At the r2SCAN+rVV10 level, I-42d AgGaS2(101) on F-43m NbFeSb(100) shows a work of interfacial separation of 1.91 J m-2, a closest atomic contact across the interface of 2.26 Å and an interfacial dipole shift of 1.49 eV.